According to a learned potential, a-Ge–As–Sb–Te–Se (11.5 at.% Ge, 24 at.% As, 15 at.% Sb, 37.1 at.% Te and 12.4 at.% Se) has a density of 5.250 g/cm³, a number density of 31.07 atoms/nm³ and a mean coordination of 2.785.
According to r²SCAN with HSE06's shift, a-Ge–Te–Se (5 at.% Ge, 57 at.% Te and 38 at.% Se) (remark: a learned potential made the glass) has a refractive index at 1550 nm of 4.084.
At the r2SCAN level, amorphous Zr78Si12Ta10 oxide (remark: a learned potential made the glass) shows a static dielectric constant of 21.4.
At the r²SCAN with HSE06's shift level, a-Ge–As–Se–S (46 at.% Ge, 11 at.% As, 31 at.% Se and 12 at.% S) (remark: a learned potential made the glass) shows a refractive index at 1550 nm of 3.635.
At the r2SCAN level, amorphous Zr62Al20Ge18 oxide (remark: a learned potential made the glass) shows a static dielectric constant of 17.2.
According to r²SCAN with HSE06's shift, a-Ge–As–Te–Se (37 at.% Ge, 28 at.% As, 5 at.% Te and 30 at.% Se) (remark: a learned potential made the glass; this method failed a lab check: Tauc gap, between like materials) has a calculated Tauc gap of 0.735 eV.
According to r²SCAN with HSE06's shift, amorphous Nb54La46 oxide (remark: a learned potential made the glass) has a calculated Tauc gap of 4.61 eV and a refractive index at 633 nm of 2.084.
At the r²SCAN+rVV10 level, a-Ge–Te–Se (15 at.% Ge, 42 at.% Te and 43 at.% Se) (remark: a learned potential made the glass) shows a density of 4.940 g/cm³, a Young's modulus of 17.3 GPa, a mean coordination of 2.38, a mean bond length of 2.546 Å and a formation energy of -0.0269 eV/atom.
At the r²SCAN+rVV10 level, a-HfAlZrOx (Hf:Al:Zr = 82:10:8) (remark: a learned potential made the glass) shows a density of 8.759 g/cm³, a Young's modulus of 144 GPa, a mean coordination of the cations of 6.27, a mean bond length of 2.085 Å and a formation energy of -3.67 eV/atom.
At the r²SCAN with HSE06's shift level, a-Hf₀.₆Zr₀.₃₃Sr₀.₀₇Ox (remark: a learned potential made the glass) shows a calculated Tauc gap of 5.24 eV and a refractive index at 633 nm of 2.099.
At the r²SCAN with HSE06's shift level, a-Hf₀.₆₈Zr₀.₁₇Al₀.₁Si₀.₀₅Ox (remark: a learned potential made the glass) shows a calculated Tauc gap of 5.32 eV and a refractive index at 633 nm of 2.078.
According to r2SCAN, amorphous aluminum zirconium oxynitride (Al₀.₈Zr₀.₂O₁.₂₆₅N₀.₂₂₃) (remark: a learned potential made the glass) has a static dielectric constant of 11.7.
According to r²SCAN+rVV10, amorphous Al73Hf27 oxide (remark: a learned potential made the glass) has a density of 5.342 g/cm³, a Young's modulus of 156 GPa, a mean coordination of the cations of 5.14, a mean bond length of 1.912 Å and a formation energy of -3.37 eV/atom.
At the r2SCAN level, a-Ge–As–Se (7 at.% Ge, 15 at.% As and 78 at.% Se) (remark: a learned potential made the glass) shows a static dielectric constant of 9.44.
At the r²SCAN+rVV10 level, amorphous germanium-silicon-selenium (50 at.% Ge, 20 at.% Si and 30 at.% Se) (remark: a learned potential made the glass) shows a density of 4.469 g/cm³, a Young's modulus of 60.0 GPa, a mean coordination of 3.40, a mean bond length of 2.425 Å and a formation energy of -0.0275 eV/atom.
According to r²SCAN with HSE06's shift, amorphous silicon boron oxynitride (Si₀.₇B₀.₃O₁.₁₀₅N₀.₄₉₇) (remark: a learned potential made the glass) has a calculated Tauc gap of 5.43 eV and a refractive index at 633 nm of 1.626.